First-principles data

HSE predicts that HfNbVN3 in P312 has an E_f of -1.2 eV atom⁻¹.
r²SCAN predicts that Cs2K2GaI5 in C2 has an E_f of -1.5 eV atom⁻¹.